Simulation summary

An ordered alloy formed by replacing 1 out of every 16 Cu atoms with Li in Cu (Fm3̄m, no. 225) (neutral Cu15Li cell of symmetry Im-3m, in tension along [110], other stresses relaxed) was studied in r2SCAN, where its interatomic distance of the most elongated Cu-Li neighbor pair at 0% strain in tension equals 2.535 Å, its interatomic distance of the most elongated Cu-Li neighbor pair at 1% strain in tension equals 2.563 Å, its interatomic distance of the most elongated Cu-Li neighbor pair at 2.5% strain in tension equals 2.604 Å, its interatomic distance of the most elongated Cu-Li neighbor pair at 5% strain in tension equals 2.671 Å, its interatomic distance of the most elongated Cu-Li neighbor pair at 6.2% strain in tension equals 2.703 Å and its interatomic distance of the most elongated Cu-Li neighbor pair at 7.5% strain in tension equals 2.735 Å.